crystal & symmetry & case & method & result \\
\hline
orthorhombic MoN$_{6}$W$_{2}$ & C222 & under 0.5 GPa pressure & DFT-r2SCAN & longest center-to-vertex distance in the Mo coordination polyhedron 1.833 Å; (V − V$_{0}$)/V$_{0}$ -0.456 % \\
monoclinic ordered Mo$_{0.75}$W$_{0.25}$O$_{3}$ & Cm & under biaxial strain of -2.4% in the (001) plane & DFT-r2SCAN & longest center-to-vertex distance in the Mo coordination polyhedron 1.813 Å \\
beta-MoB & Cmcm & +3.6% biaxial strain in the (100) plane & DFT-r2SCAN & longest center-to-vertex distance in the Mo coordination polyhedron 2.621 Å; strain perpendicular to the (100) plane -2.233 % \\
orthorhombic MoP$_{2}$ & Cmc2$_{1}$ & - & DFT-r2SCAN & longest center-to-vertex distance in the Mo coordination polyhedron 2.509 Å \\
orthorhombic MoTa$_{7}$ & Cmmm & under biaxial strain of -0.8% in the (010) plane & DFT-r2SCAN & longest center-to-vertex distance in the Mo coordination polyhedron 2.785 Å; strain perpendicular to the (010) plane 0.893 % \\
ZrMo2O8 & Pmn21 & +1% uniaxial strain along [001] & DFT-r2SCAN & longest center-to-vertex distance in the Mo coordination polyhedron 1.811 Å; average transverse strain -0.295 % \\
ZrMoS4 & Pmmn & +2.4% uniaxial strain along [100] & r²SCAN+D3(BJ) & longest center-to-vertex distance in the Mo coordination polyhedron 2.438 Å; average transverse strain -0.741 % \\
monoclinic ordered Ba$_{0.5}$Sr$_{0.5}$MoO$_{4}$ & Pm & under biaxial strain of +1.6% in the (100) plane & DFT-HSE06 & longest center-to-vertex distance in the Mo coordination polyhedron 1.788 Å; strain perpendicular to the (100) plane -1.849 % \\
monoclinic Mo$_{3}$S$_{4}$SeTe & Cm & under 4 GPa pressure & r²SCAN+D3(BJ) & longest center-to-vertex distance in the Mo coordination polyhedron 2.691 Å; (V − V$_{0}$)/V$_{0}$ -6.942 % \\
triclinic Mo$_{2}$W & P$\bar{1}$ & under biaxial strain of -1.5% in the (010) plane & DFT-r2SCAN & longest center-to-vertex distance in the Mo coordination polyhedron 2.767 Å; strain perpendicular to the (010) plane 1.343 % \\
orthorhombic LaMoN$_{3}$ & Pmc2$_{1}$ & ε_[010] = +0.8%, uniaxial & DFT-r2SCAN & longest center-to-vertex distance in the Mo coordination polyhedron 2.002 Å \\
beta′-MoO3 & P21/c & -2% biaxial strain in the (001) plane & DFT-PBEsol & longest center-to-vertex distance in the Mo coordination polyhedron 2.278 Å; strain perpendicular to the (001) plane 0.446 % \\
monoclinic Mo$_{2}$SSe$_{2}$Te$_{3}$W & Cm & under biaxial strain of -3% in the (001) plane & r²SCAN+rVV10 & longest center-to-vertex distance in the Mo coordination polyhedron 2.710 Å; strain perpendicular to the (001) plane 2.071 % \\
orthorhombic GeHfMo & Pnma & - & DFT-r2SCAN & longest center-to-vertex distance in the Mo coordination polyhedron 2.748 Å \\
B19 MoPt & - & ε_[001] = -0.5%, uniaxial & DFT-r2SCAN & longest center-to-vertex distance in the Mo coordination polyhedron 2.822 Å; average transverse strain 0.124 % \\